First-principles data

Si-I, In_{Si}–Au_{Si} pair, charge +1, spin 1/2, about Cs symmetry, nucleus: In with 3 Si at 2.54 to 2.55 Å and 1 Au at 2.73 Å, part of the defect, 4.03 Å from the atom with the most spin
functional: r2SCAN on HSE06 geometries
net spin on the atom (in its Voronoi cell): 0.012 electrons

transition state of the gas-phase protolysis MoCp2Cl2 + CH3OH → Mo(CH3O)CpCl2 + CpH, on the singlet potential energy surface
functional: ωB97X-D3(BJ)
remark: spin-contaminated
Mo-C distance (breaking bond): 2.47 Å
Mo-C Mayer bond order (breaking bond): 0.90
H-O distance (breaking bond): 1.33 Å
H-O Mayer bond order (breaking bond): 0.29
Mo-O distance (forming bond): 1.98 Å
Mo-O Mayer bond order (forming bond): 0.65

hexagonal wurtzite Ga0.67Sc0.33N(0001) slab between the Al-terminated (001) surfaces of two RuAl electrodes shorted together, 8 cation monolayers, alloy ordered with zigzag chains of the minor cation, misfit taken up by straining the CsCl-type RuAl, atomically abrupt interfaces, no domain walls
functional: PBEsol on r2SCAN+rVV10 geometries
remark: the same calculation in HSE06 missed its lab check
electron barrier (interface that the polarization points away from): 0.98 eV
electron barrier (interface that the polarization points toward): 0.79 eV
hole barrier (interface that the polarization points away from): 2.06 eV
hole barrier (interface that the polarization points toward): 2.25 eV

post-reaction complex of the ligand exchange MoOCl3 + Zn(C2H5)2 → MoO(C2H5)Cl2 + Zn(C2H5)Cl in the gas phase, doublet spin state
functional: ωB97M-V//ωB97X-D3(BJ)
remark: not checked against measurements
enthalpy at 298 K relative to the separated reactants: -165.2 kJ/mol

2H-MoTe2 (P63/mmc) with Ta on 2% of the Mo sites (2.6×10²⁰ cm⁻³), bulk layered crystal, periodic array of neutral dopants, at the undoped r2SCAN+rVV10 lattice, no spin-orbit coupling
functional: TASK on r2SCAN+rVV10 geometries
remark: not checked against measurements; the sampled k-points may miss some valleys
Fermi level below the valence band edge: 0.074 eV
Fermi level below the conduction band edge: 1.138 eV

gas-phase dissociative ionization e⁻ + IrCp(NCMe) → Ir(NCMe)⁺ + Cp + 2 e⁻, NCMe: acetonitrile
functional: ωB97M-V//ωB97X-D3(BJ)
remark: not checked against measurements
thermochemical threshold energy at 0 K: 11.37 eV

beta-Ga2O3 [C2/m], V_{O}–Ti_{Ga} pair, Ga site with 6 O neighbours at a mean 2.00 Å and O site with 4 Ga neighbours at a mean 2.01 Å, magnetic moment 0 μ_B at q = +3 and 1 μ_B at q = +2
functional: DD-r2SCAN
remark: one charge is never the lowest (negative U); the pair isn't bound at some charges; such barriers missed their lab check, and real ones can be far lower
Marcus capture barrier (electron capture at charge +3): 0.23 eV

O interstitial at the SiO2/Si0.5Ge0.5(001) interface (Si0.5Ge0.5 strained to Si), Si0.5Ge0.5 side of interface 1, 0.1 Å in, coordinated by 2 Si when charged 0 and by 2 Si when charged -2
functional: HSE06 hybrid DFT
remark: one site in one model; its rebonding leaves an atom further out short of a bond; this method missed its lab check
effective correlation energy U (charge -1): -2.69 eV

sinoite (N2OSi2), Cr_{Si}, charge +1, spin 1/2, about C1 symmetry, nucleus: O with 1 Si at 1.65 Å and 1 Cr at 1.70 Å, 1.7 Å from the atom with the most spin
functional: HSE06 hybrid DFT
principal ¹⁷O hyperfine value (smallest in size): 5.78 MHz
principal ¹⁷O hyperfine value (middle in size): -9.16 MHz
principal ¹⁷O hyperfine value (largest in size): 12.7 MHz
core-polarization part of the isotropic ¹⁷O hyperfine coupling: 0.51 MHz

RhSi [Pnma], dissolved Au, rich limits set by the pure elements or spontaneous vacancies, ignoring other compounds
functional: optB86b-vdW on r2SCAN geometries
remark: the same calculation in r2SCAN missed its lab check; this route is in doubt
equilibrium activation energy of diffusion by Rh vacancies, from its most stable site (Rh-rich): 5.40 eV
equilibrium activation energy of diffusion by Rh vacancies, from its most stable site (Si-rich): 3.79 eV

Au2Ca [Imma]
functional: r2SCAN + Boltzmann transport
remark: this method missed its lab check
phonon-limited resistivity at 673 K (along a): 22.4 μΩ cm
phonon-limited resistivity at 673 K (along b): 40.6 μΩ cm
phonon-limited resistivity at 673 K (along c): 27.9 μΩ cm
phonon-limited resistivity at 673 K (averaged over directions): 28.5 μΩ cm

GaN(10-10) (clean surface), etch step *NH2 + *NH → *N + NH3(g) (NH3 forming from NH2 and a neighbouring NH; once the site has reacted with 3 HBr), cell area 0.99 nm²
functional: r2SCAN+rVV10
remark: not checked against measurements; the initial surface may have a lower form
reaction energy (to the separated products): 3.98 eV
reaction energy (to the adsorbed products, before desorption): 2.62 eV